Computed values

Task: estimate the rSCAN result for Si substituting for As in GaAlAsSb [R3m] (under +0.8% of biaxial strain in the (0001) plane (on the ordered crystal's own axes), 1 in 7) (remark: doubtful: it includes the strain energy of another functional's geometry).
Answer: ΔE_sub 1.6 eV

Q: What does rSCAN give for S at the N position (SN) (site 2 of 3) in Hf3CN2 [P2/m, monoclinic] (1 in 8) (remark: doubtful: it includes the strain energy of another functional's geometry)?
A: The ΔE_sub is 2.8 eV.

Q: What does PBEsol give for P at the As position (PAs) (site 2 of 2) in ordered Na0.5Li0.5FeAs [P4mm, tetragonal] (1 in 8)?
A: The ΔE_sub is -0.7 eV.

Q: What does PBEsol give for S at the P position (SP) (next to 4 Al) in InAl2P2As [P3m1, trigonal] (1 in 8)?
A: The ΔE_sub is 0.2 eV.

Q: What does LDA give for In at the Cd position (InCd) (next to 4 Te) in ordered Mg0.5Cd0.5S0.25Te0.75 [Pmm2, orthorhombic] (1 in 8) (remark: doubtful: it includes the strain energy of another functional's geometry)?
A: The ΔE_sub is 0.6 eV.

Q: What does PET-OMat-S (machine-learned potential) give for Cr substituting for Mo in MoNbSe4 [P-6m2] (1 in 4) (remark: doubtful: it includes the strain energy of another functional's geometry)?
A: The ΔE_sub is 0.8 eV.

Q: What does r2SCAN give for Ga substituting for Al in MgAlB4 [Immm] (1 in 4)?
A: The ΔE_sub is 1.5 eV.

Task: estimate the SevenNet-0 (machine-learned potential) result for Al at the Zn position (AlZn) (site 4 of 4) in Zn3S2Se [R3, rhombohedral] (1 in 12).
Answer: ΔE_sub -0.2 eV

Q: What does MACE-MPA-0 (machine-learned potential) give for Li on a lattice site (LiSc) in α-Sc (1 in 36)?
A: The ΔE_sub is 0.7 eV.

Task: estimate the LDA result for Mn substituting for Ta in TaSiAs [P4/nmm] (1 in 8) (remark: doubtful: it includes the strain energy of another functional's geometry).
Answer: ΔE_sub 2.0 eV

Task: estimate the PBEsol result for N at the O position (NO) in rutile-type RuO2 (1 in 16).
Answer: ΔE_sub 2.3 eV

Q: What does PBE give for Nb substituting for W in ZrW2 [Fd-3m] (1 in 16)?
A: The ΔE_sub is 0.3 eV.

Task: estimate the optB88-vdW result for P substituting for S in W2SSe3 [P3m1] (1 in 4) (remark: doubtful: it includes the strain energy of another functional's geometry).
Answer: ΔE_sub 1.7 eV

Task: estimate the PET-MAD-S 1.6 (machine-learned potential) result for As at the P position (AsP) in LiPF6 [R-3, rhombohedral] (1 in 4).
Answer: ΔE_sub 3.0 eV

Task: estimate the PBE result for As at the S position (AsS) in zinc-blende ZnS (1 in 16) (remark: doubtful: it includes the strain energy of another functional's geometry).
Answer: ΔE_sub 2.5 eV

Task: estimate the r2SCAN result for Ta substituting for Zr in ZrTi2 [P-6m2] (1 in 12).
Answer: ΔE_sub 0.2 eV

Task: estimate the PBEsol result for Sn at the As position (SnAs) (next to 1 As, 2 Ni and 1 Pt) in NiPtAs4 [P21/c, monoclinic] (1 in 16).
Answer: ΔE_sub 0.5 eV

Q: What does r²SCAN+rVV10 give for Ge at the In position (GeIn) (5-fold site) in In2O3 [R3m, rhombohedral] (1 in 14) (remark: doubtful)?
A: The ΔE_sub is -0.4 eV.

Task: estimate the PBEsol result for Ca at the Ba position (CaBa) in cubic BaZrO3 [Pm-3m, cubic] (1 in 8).
Answer: ΔE_sub 0.6 eV

Task: estimate the PBEsol result for Hg at the Ga position (HgGa) in GaSb (1 in 16).
Answer: ΔE_sub 0.6 eV

Q: What does PBEsol give for Ga at the Zn position (GaZn) (site 2 of 2) in Zn3P2S8 [P-4n2, tetragonal] (1 in 6)?
A: The ΔE_sub is 1.6 eV.

Q: What does PBEsol give for Ge at the As position (GeAs) (site 1 of 4) in NbMo3As4 [Pm, monoclinic] (under -1% of biaxial strain in the (001) plane (on the ordered crystal's own axes), 1 in 16)?
A: The ΔE_sub is 0.4 eV.

Task: estimate the PBEsol result for Zn at the Ir position (ZnIr) (next to 2 Ir, 2 Ni and 6 Si) in Ir2PtNiSi4 [Pm, monoclinic] (1 in 8).
Answer: ΔE_sub 2.1 eV

Task: estimate the PET-OMat-S+D3(BJ) (machine-learned potential) result for Br at the S position (BrS) in Zr2O2TeS [P21, monoclinic] (1 in 4).
Answer: ΔE_sub 0.6 eV